Calculated properties

KLaO6SnZr (P-42c) was studied in HSE06 (remark: doubtful: it includes the strain energy of another functional's geometry), where its total energy with respect to the I-4-ordered phase equals 8.623 meV atom⁻¹.